First-principles data

Crystal	System	Method	Remark	Result
clean (0001) surface of ruthenium	reaction HfCp2Me2 → C12H15Hf* + H* (by C-H scission; HfCp2Me2 = bis(cyclopentadienyl)dimethylhafnium) at a full inhibitor layer of trimethoxy(propyl)silane (bound by Si(nPr)(OMe)3 → SiC6H15O3* + ½ H2; 1.9 per nm²), less one molecule per cell,, 1.57 nm² periodic slab model	r²SCAN+rVV10	not checked against measurements	TS energy relative to separated reactants -1.17 eV; activation barrier from the adsorbed state 0.44 eV; shift of the transition-state energy by the inhibitor, inhibited less uninhibited surface, each at its best site 0.22 eV; ΔE_rxn (separated reactants → adsorbed products) -2.04 eV
surface-hydroxylated (-111)-oriented monoclinic HfO₂ carrying 2.3 terminally bound and 2.3 bridged OH per nm²	reaction Ru(tmm)(CO)3 → Ru(tmm)(CO)2* + CO (Ru(tmm)(CO)3 = tricarbonyl(trimethylenemethane)ruthenium) at a full inhibitor layer of (dimethylamino)trimethylsilane (bound by SiMe3(NMe2) + H* → SiC3H9* + C2H7N; 3.1 per nm²), less one molecule per cell,, 1.31 nm² periodic slab model	rev-vdW-DF2//r²SCAN+rVV10	not checked against measurements; the reference layer relaxed to a lower form	TS energy relative to separated reactants 2.11 eV; activation barrier from the adsorbed state 2.42 eV; shift of the transition-state energy by the inhibitor, inhibited less uninhibited surface, each at its best site 1.31 eV; ΔE_rxn (separated reactants → adsorbed products) 1.94 eV; E(separated products) − E(separated reactants) 1.95 eV
tungsten (110) surface with an ordered (2×1) oxygen adlayer in three-fold hollows at half-monolayer coverage	reaction Hf(NMe2)4 → C8H23HfN4* + H* (by C-H scission, on the surface's metal atoms; Hf(NMe2)4 = tetrakis(dimethylamido)hafnium) at a full inhibitor layer of aniline (bound by aniline → C6H6N* + ½ H2; 3.5 per nm²), 1.70 nm² periodic slab model	optB88-vdW//r²SCAN+rVV10	not checked against measurements	TS energy relative to separated reactants 0.89 eV; activation barrier from the adsorbed state 1.70 eV; shift of the transition-state energy by the inhibitor, inhibited less uninhibited surface, each at its best site 3.07 eV
clean TiN(100)	reaction MoO2(acac)2 → C10H13MoO6* + H* (by C-H scission, on the surface's metal atoms; MoO2(acac)2 = bis(acetylacetonato)dioxomolybdenum) at a full inhibitor layer of aniline (bound by aniline → C6H6N* + ½ H2; 4.5 per nm²), less one molecule per cell,, 1.78 nm² periodic slab model	optB88-vdW//r²SCAN+rVV10	not checked against measurements; from a constrained structure, not a true saddle; other bonds change too	TS energy relative to separated reactants 0.00 eV; shift of the transition-state energy by the inhibitor, inhibited less uninhibited surface, each at its best site 3.83 eV
clean (111) surface of copper	reaction Ru(PhEt)(Et-chd) → Ru(PhEt)* + Et-chd* (Ru(PhEt)(Et-chd) = (1-ethyl-1,4-cyclohexadiene)(ethylbenzene)ruthenium) at a full inhibitor layer of acetic acid (bound by AcOH → C2H3O2* + ½ H2; 6.7 per nm²), 1.48 nm² periodic slab model	r²SCAN+rVV10	not checked against measurements; a surface atom is drawn up, over an unknown barrier; from a constrained structure, not a true saddle	TS energy relative to separated reactants 2.54 eV; activation barrier from the adsorbed state 3.14 eV; shift of the transition-state energy by the inhibitor, inhibited less uninhibited surface, each at its best site 2.81 eV
non-crystalline SiO₂ with 4.1 surface OH groups per square nanometer	reaction O-H* + Si(NCO)4 → O-Si(NCO)3* + HNCO at a full inhibitor layer of (dimethylamino)trimethylsilane (bound by SiMe3(NMe2) + H* → SiC3H9* + C2H7N; 2.8 per nm²), less one molecule per cell,, 1.45 nm² periodic slab model	ωB97M-V//r²SCAN+rVV10	not checked against measurements; one patch of a glass that a learned potential made; the slab has a lower form	TS energy relative to separated reactants 0.80 eV; activation barrier from the adsorbed state 1.77 eV; shift of the transition-state energy by the inhibitor, inhibited less uninhibited surface, each at its best site 0.42 eV; ΔE_rxn (separated reactants → adsorbed products) -0.97 eV; E(separated products) − E(separated reactants) -0.51 eV
clean (110) surface of molybdenum	reaction Al(iBu)3 → C12H26Al* + H* (by C-H scission; Al(iBu)3 = triisobutylaluminium) at a full inhibitor layer of butanethiol (bound by BuSH → C4H9S* + ½ H2; 5.9 per nm²), less one molecule per cell,, 1.54 nm² periodic slab model	optB88-vdW//r²SCAN+rVV10	not checked against measurements; an unconfirmed saddle	TS energy relative to separated reactants 0.62 eV; activation barrier from the adsorbed state 1.61 eV; shift of the transition-state energy by the inhibitor, inhibited less uninhibited surface, each at its best site 2.69 eV